When La2AlGaO6 [R-3] is calculated with TPSSh (remark: doubtful: it includes the strain energy of another functional's geometry), the energy of mixing from LaAlO3 and LaGaO3 in the R-3c structure is 3.823 meV/atom.